With MACE-MPA-0 (machine-learned potential), we obtain for BaCaZr<sub>2</sub>O<sub>6</sub> in P4/mmm, #123 (remark: without LO-TO splitting) a maximum zone-center phonon frequency (no LO-TO splitting) of 784 cm⁻¹. Calculations on Ba2SnZrO6 in P4/mmm with rigid-ion Morse (force field) (remark: without LO-TO splitting) yield a maximum zone-center phonon frequency (no LO-TO splitting) of 839 cm⁻¹.